Simulation summary

SiC (polytype 3C, space group F-43m, dopant As, C-site dopant occupancy 6.25%, concentration 3.0×10²¹ cm⁻³), periodic dopants in charge state q = 0, undoped lattice parameters from r2SCAN, w/o SOC | LAK on r2SCAN geometries (remark: not checked against measurements) | Ev(doped) − Ev(undoped) for the lowest sublevel of the split edge -0.951 eV | lowest-sublevel spectral weight of the split valence band edge Ev 13 % | dopant-induced energy shift of the second-lowest-lying state split from the valence-band edge 0.153 eV | VBM spectral weight (second split component from the bottom) 84 %
InGaZnO4:Y (R3m, 25% substitution on the Zn site, [Y] = 3.1×10²¹ cm⁻³), Ga/Zn layer-ordered crystal, periodic neutral dopants, pristine r2SCAN cell, no SOC | HSE06 on r2SCAN geometries (remark: not checked against measurements; the valence band edge is ill-defined) | Ev(doped) − Ev(undoped) for the lowest sublevel of the split edge -0.903 eV | lowest-sublevel spectral weight of the split valence band edge Ev 25 % | dopant-induced energy shift of the second-lowest-lying state split from the valence-band edge -0.756 eV | VBM spectral weight (second split component from the bottom) 11 % | shift on doping of the third-lowest level into which the valence band edge splits -0.365 eV | spectral weight of the third-lowest level into which the valence band edge splits 27 %
monoclinic β polymorph of Ga2O3 (C2/m) with O-site I doping (site fraction 2.78%, dopant density 1.6×10²¹/cm³), periodic array of neutral dopants, site beside 3 Ga (1 of them tetrahedral), at the undoped r2SCAN lattice, no spin-orbit coupling | HSE06 on r2SCAN geometries (remark: not checked against measurements; forms that distort the whole host were lower) | Ev(doped) − Ev(undoped) for the lowest sublevel of the split edge -0.146 eV | lowest-sublevel spectral weight of the split valence band edge Ev 53 % | dopant-induced energy shift of the second-lowest-lying state split from the valence-band edge -0.050 eV | VBM spectral weight (second split component from the bottom) 18 % | shift on doping of the third-lowest level into which the valence band edge splits 1.068 eV | spectral weight of the third-lowest level into which the valence band edge splits 13 %
4H-SiC (P63mc) with B on 2.78% of the C sites (1.3×10²¹ cm⁻³), periodic array of neutral dopants, site beside 4 Si (quasi-cubic), at the undoped r2SCAN lattice, site symmetry 3m, no spin-orbit coupling | TASK on r2SCAN geometries (remark: not checked against measurements; another form is close in energy, and other methods may prefer it; its carriers are neither clearly free nor bound; the valence band edge is ill-defined) | energy of the lowest minority-spin VBM-derived level relative to the undoped VBM -0.237 eV | minority-spin spectral weight of the lowest level of the split valence band edge 47 % | doping-induced shift of the second-lowest level of the split valence band edge (minority spin) 0.493 eV | 2nd-lowest Ev sublevel spectral weight (minority spin) 50 %
bulk SiGe (F-43m) in which 3.7% of the germanium sites are occupied by indium (impurity density 8.7×10²⁰ cm⁻³), neutral dopants arranged periodically in an ordered alloy, fixed undoped r2SCAN cell, without spin-orbit interaction | r2SCAN meta-GGA (remark: not checked against measurements) | Ev(doped) − Ev(undoped) for the lowest sublevel of the split edge -0.601 eV | lowest-sublevel spectral weight of the split valence band edge Ev 15 % | dopant-induced energy shift of the second-lowest-lying state split from the valence-band edge 0.225 eV | VBM spectral weight (second split component from the bottom) 83 %
InGaZnO4:Mg (R3m, 25% substitution on the Zn site, [Mg] = 3.1×10²¹ cm⁻³), Ga/Zn layer-ordered crystal, periodic neutral dopants, pristine r2SCAN cell, no SOC | HSE06 on r2SCAN geometries (remark: not checked against measurements) | Ev(doped) − Ev(undoped) for the lowest sublevel of the split edge -0.438 eV | lowest-sublevel spectral weight of the split valence band edge Ev 8 % | dopant-induced energy shift of the second-lowest-lying state split from the valence-band edge -0.154 eV | VBM spectral weight (second split component from the bottom) 78 %
SiC (polytype 3C, space group F-43m, dopant B, C-site dopant occupancy 3.12%, concentration 1.5×10²¹ cm⁻³), periodic dopants in charge state q = 0, undoped lattice parameters from r2SCAN, w/o SOC | TASK on r2SCAN geometries (remark: not checked against measurements; its carriers are neither clearly free nor bound; the valence band edge is ill-defined) | energy of the lowest minority-spin VBM-derived level relative to the undoped VBM -0.455 eV | minority-spin spectral weight of the lowest level of the split valence band edge 29 % | doping-induced shift of the second-lowest level of the split valence band edge (minority spin) 0.375 eV | 2nd-lowest Ev sublevel spectral weight (minority spin) 70 %
InGaZnO4 (R3m) with Sn on 25% of the Zn sites (3.1×10²¹ cm⁻³), crystal with Ga and Zn in separate layers, periodic array of neutral dopants, at the undoped r2SCAN lattice, no spin-orbit coupling | r2SCAN meta-GGA (remark: not checked against measurements) | Ev(doped) − Ev(undoped) for the lowest sublevel of the split edge -0.674 eV | lowest-sublevel spectral weight of the split valence band edge Ev 16 % | dopant-induced energy shift of the second-lowest-lying state split from the valence-band edge -0.390 eV | VBM spectral weight (second split component from the bottom) 67 %
InGaZnO4:Se (R3m, 2.78% substitution on the O site, [Se] = 1.4×10²¹ cm⁻³), crystal with Ga and Zn in separate layers, periodic array of neutral dopants, site beside 1 Ga and 3 Zn, at the undoped r2SCAN lattice, site symmetry m, no spin-orbit coupling | r2SCAN meta-GGA (remark: not checked against measurements; another form is close in energy, and other methods may prefer it; the valence band edge is ill-defined) | Ev(doped) − Ev(undoped) for the lowest sublevel of the split edge -0.259 eV | lowest-sublevel spectral weight of the split valence band edge Ev 48 % | dopant-induced energy shift of the second-lowest-lying state split from the valence-band edge 0.501 eV | VBM spectral weight (second split component from the bottom) 36 %
InGaZnO4:Se (R3m, 6.25% substitution on the O site, [Se] = 3.1×10²¹ cm⁻³), crystal with Ga and Zn in separate layers, periodic array of neutral dopants, site beside 1 Ga and 3 Zn, at the undoped r2SCAN lattice, site symmetry 3m, no spin-orbit coupling | r2SCAN meta-GGA (remark: not checked against measurements; another form is close in energy, and other methods may prefer it; the valence band edge is ill-defined) | Ev(doped) − Ev(undoped) for the lowest sublevel of the split edge -1.233 eV | lowest-sublevel spectral weight of the split valence band edge Ev 8 % | dopant-induced energy shift of the second-lowest-lying state split from the valence-band edge -0.468 eV | VBM spectral weight (second split component from the bottom) 20 % | shift on doping of the third-lowest level into which the valence band edge splits 0.676 eV | spectral weight of the third-lowest level into which the valence band edge splits 46 %
2H polytype of MoSe2 (P63/mmc) with phosphorus replacing 6.25% of the selenium (2.0×10²¹ dopant atoms per cm³), layered crystal in bulk form, neutral dopant superlattice, r2SCAN+rVV10 cell parameters of the undoped host, SOC excluded | LAK on r2SCAN+rVV10 geometries (remark: not checked against measurements) | Ev(doped) − Ev(undoped) for the lowest sublevel of the split edge -0.492 eV | lowest-sublevel spectral weight of the split valence band edge Ev 26 % | dopant-induced energy shift of the second-lowest-lying state split from the valence-band edge 0.388 eV | VBM spectral weight (second split component from the bottom) 71 %
InGaZnO4:W (R3m, 25% substitution on the Zn site, [W] = 3.1×10²¹ cm⁻³), layered Ga/Zn ordering, periodically repeated neutral impurities of Cs symmetry, r2SCAN lattice of the pure host crystal, spin-orbit coupling not included | r2SCAN meta-GGA (remark: not checked against measurements; another form is close in energy, and other methods may prefer it; its carriers are neither clearly free nor bound; the valence band edge is ill-defined) | energy shift on doping of the lowest component of the split valence band maximum in the majority-spin channel -1.170 eV | spectral weight, lowest split VBM level (majority spin) 8 % | doping-induced shift of the second-lowest level of the split valence band edge (majority spin) -1.062 eV | majority-spin spectral weight of the second-lowest VBM sublevel 7 % | shift on doping of the third-lowest level into which the valence band edge splits (majority spin) -0.941 eV | spectral weight of the third-lowest level into which the valence band edge splits (majority spin) 9 %
Ge-doped 4H-SiC (P6₃mc, 3.0×10²¹ cm⁻³, 6.25% of C sites substituted), neutral dopant in a periodic supercell, hexagonal site with 4 Si neighbors, undoped r2SCAN lattice parameters, 3m site symmetry, without SOC | HSE06 on r2SCAN geometries (remark: not checked against measurements; another form is close in energy, and other methods may prefer it; the valence band edge is ill-defined) | Ev(doped) − Ev(undoped) for the lowest sublevel of the split edge -0.343 eV | lowest-sublevel spectral weight of the split valence band edge Ev 63 % | dopant-induced energy shift of the second-lowest-lying state split from the valence-band edge 1.570 eV | VBM spectral weight (second split component from the bottom) 30 %
P42/mnm phase of SnO2 containing 1.7×10²¹ silicon atoms per cm³ in place of 6.25% of its tin atoms, periodic dopants in charge state q = 0, undoped lattice parameters from r2SCAN, w/o SOC | r2SCAN meta-GGA (remark: not checked against measurements) | Ev(doped) − Ev(undoped) for the lowest sublevel of the split edge -0.349 eV | lowest-sublevel spectral weight of the split valence band edge Ev 8 % | dopant-induced energy shift of the second-lowest-lying state split from the valence-band edge 0.190 eV | VBM spectral weight (second split component from the bottom) 87 %
4H-SiC (P63mc) with Ga on 2.08% of the C sites (1.0×10²¹ cm⁻³), periodic array of neutral dopants, site beside 4 Si (hexagonal), at the undoped r2SCAN lattice, site symmetry 3m, no spin-orbit coupling | LAK on r2SCAN geometries (remark: not checked against measurements; another form is close in energy, and other methods may prefer it; the valence band edge is ill-defined) | energy shift on doping of the lowest component of the split valence band maximum in the majority-spin channel -0.216 eV | spectral weight, lowest split VBM level (majority spin) 67 % | doping-induced shift of the second-lowest level of the split valence band edge (majority spin) 0.809 eV | majority-spin spectral weight of the second-lowest VBM sublevel 27 %
2H-WSe2 (P63/mmc) with As on 6.25% of the Se sites (2.0×10²¹ cm⁻³), bulk layered crystal, periodic array of neutral dopants, at the undoped r2SCAN+rVV10 lattice, no spin-orbit coupling | HSE06 on r2SCAN+rVV10 geometries (remark: not checked against measurements) | energy of the lowest minority-spin VBM-derived level relative to the undoped VBM -0.703 eV | minority-spin spectral weight of the lowest level of the split valence band edge 16 % | doping-induced shift of the second-lowest level of the split valence band edge (minority spin) 0.402 eV | 2nd-lowest Ev sublevel spectral weight (minority spin) 83 %
ZnO (P63mc) with Se on 2.78% of the O sites (1.2×10²¹ cm⁻³), periodic array of neutral dopants, at the undoped r2SCAN lattice, no spin-orbit coupling | TASK on r2SCAN geometries (remark: not checked against measurements) | Ev(doped) − Ev(undoped) for the lowest sublevel of the split edge -0.143 eV | lowest-sublevel spectral weight of the split valence band edge Ev 39 % | dopant-induced energy shift of the second-lowest-lying state split from the valence-band edge 0.218 eV | VBM spectral weight (second split component from the bottom) 53 %
ZnO (P63mc) with Ti on 6.25% of the Zn sites (2.6×10²¹ cm⁻³), periodic array of neutral dopants, at the undoped r2SCAN lattice, no spin-orbit coupling | r2SCAN meta-GGA (remark: not checked against measurements) | energy shift on doping of the lowest component of the split valence band maximum in the majority-spin channel -0.611 eV | spectral weight, lowest split VBM level (majority spin) 9 % | doping-induced shift of the second-lowest level of the split valence band edge (majority spin) -0.019 eV | majority-spin spectral weight of the second-lowest VBM sublevel 72 %
SnO2 (P42/mnm) with Si on 4.17% of the Sn sites (1.1×10²¹ cm⁻³), periodic array of neutral dopants, at the undoped r2SCAN lattice, no spin-orbit coupling | LAK on r2SCAN geometries (remark: not checked against measurements) | Ev(doped) − Ev(undoped) for the lowest sublevel of the split edge -0.270 eV | lowest-sublevel spectral weight of the split valence band edge Ev 13 % | dopant-induced energy shift of the second-lowest-lying state split from the valence-band edge 0.162 eV | VBM spectral weight (second split component from the bottom) 84 %
monoclinic β polymorph of Ga2O3 (C2/m) with Ga-site B doping (site fraction 4.17%, dopant density 1.6×10²¹/cm³), neutral dopant in a periodic supercell, site coordinated by 4 O, undoped r2SCAN lattice parameters, Cs site symmetry, without SOC | HSE06 on r2SCAN geometries (remark: not checked against measurements; another form is close in energy, and other methods may prefer it) | Ev(doped) − Ev(undoped) for the lowest sublevel of the split edge 0.051 eV | lowest-sublevel spectral weight of the split valence band edge Ev 65 % | dopant-induced energy shift of the second-lowest-lying state split from the valence-band edge 0.203 eV | VBM spectral weight (second split component from the bottom) 8 %
2H-WS2 (P63/mmc) with P on 6.25% of the S sites (2.3×10²¹ cm⁻³), bulk layered crystal, periodic array of neutral dopants, at the undoped r2SCAN+rVV10 lattice, no spin-orbit coupling | TASK on r2SCAN+rVV10 geometries (remark: not checked against measurements) | Ev(doped) − Ev(undoped) for the lowest sublevel of the split edge -0.845 eV | lowest-sublevel spectral weight of the split valence band edge Ev 12 % | dopant-induced energy shift of the second-lowest-lying state split from the valence-band edge 0.307 eV | VBM spectral weight (second split component from the bottom) 87 %
Ge-doped GaN (P63mc, 2.08% of N sites substituted, 9.2×10²⁰ cm⁻³), periodic dopants in charge state q = 0, undoped lattice parameters from r2SCAN, w/o SOC | LAK on r2SCAN geometries (remark: not checked against measurements; the valence band edge is ill-defined) | energy shift on doping of the lowest component of the split valence band maximum in the majority-spin channel -0.140 eV | spectral weight, lowest split VBM level (majority spin) 71 % | doping-induced shift of the second-lowest level of the split valence band edge (majority spin) 0.737 eV | majority-spin spectral weight of the second-lowest VBM sublevel 22 %
As-doped 4H-SiC (P6₃mc, 1.3×10²¹ cm⁻³, 2.78% of C sites substituted), neutral dopant in a periodic supercell, hexagonal site with 4 Si neighbors, undoped r2SCAN lattice parameters, 3m site symmetry, without SOC | TASK on r2SCAN geometries (remark: not checked against measurements; another form is close in energy, and other methods may prefer it) | Ev(doped) − Ev(undoped) for the lowest sublevel of the split edge -0.449 eV | lowest-sublevel spectral weight of the split valence band edge Ev 12 % | dopant-induced energy shift of the second-lowest-lying state split from the valence-band edge 0.100 eV | VBM spectral weight (second split component from the bottom) 85 %
bulk GaN (P63mc) in which germanium occupies 6.25% of the nitrogen positions (impurity density 2.7×10²¹ cm⁻³), periodic dopants in charge state q = 0, undoped lattice parameters from r2SCAN, w/o SOC | HSE06 on r2SCAN geometries (remark: not checked against measurements; the valence band edge is ill-defined) | energy shift on doping of the lowest component of the split valence band maximum in the majority-spin channel -0.166 eV | spectral weight, lowest split VBM level (majority spin) 66 % | doping-induced shift of the second-lowest level of the split valence band edge (majority spin) 2.066 eV | majority-spin spectral weight of the second-lowest VBM sublevel 19 %